Compound	Symmetry	Theory	Remark	Highest optical phonon frequency at Γ [cm-1]
AlRu₃	Fm3̄m, no. 225	MACE-MPA-0 (machine-learned potential)	without LO-TO splitting	251